At the HSE12s level, a two-dimensional crystal of WSSe (space group Pmma) (4L) (remark: doubtful) shows an electron effective mass of 0.42 m₀.
At the PBEsol level, ordered Ga<sub>0.8</sub>Al<sub>0.2</sub>P (space group R3m) shows an electron effective mass of 0.38 m₀.
At the r²SCAN level, Cs<sub>3</sub>AgAuI (space group C2/c) (remark: doubtful) shows an electron effective mass of 0.77 m₀.
According to PBEsol, K<sub>2</sub>LaO<sub>6</sub>At (space group Fm-3m) has an electron effective mass of 0.39 m₀.
At the GAM level, PbSnSSe (space group Pm) shows an electron effective mass of 0.21 m₀.
According to r²SCAN+rVV10, a two-dimensional crystal of Hf<sub>2</sub>Zr<sub>3</sub>S<sub>7</sub>Se<sub>3</sub> (space group Cm) (2L) (remark: doubtful) has an electron effective mass of 0.50 m₀.
At the r²SCAN level, LiRhS<sub>2</sub> (space group P-3m1) shows an electron effective mass of 0.60 m₀.
At the HSE06+D3(BJ) level, a two-dimensional crystal of SbBO<sub>3</sub> (space group P-1) (4L) shows an electron effective mass of 1.29 m₀.
At the r²SCAN+D3(BJ) level, Ca<sub>4</sub>Ag<sub>4</sub>Te<sub>4</sub>I<sub>3</sub>Cl (space group Cm) shows an electron effective mass of 0.32 m₀.
At the TASK level, Sc2VAsO8 (space group I-4m2) shows an electron effective mass of 1.85 m₀.
At the HSE06 level, ordered Ge<sub>1.5</sub>Si<sub>1.5</sub>N<sub>4</sub> (space group Cc) shows an electron effective mass of 0.38 m₀.
According to r²SCAN, Ca2WO5 (space group C2) has an electron effective mass of 3.07 m₀.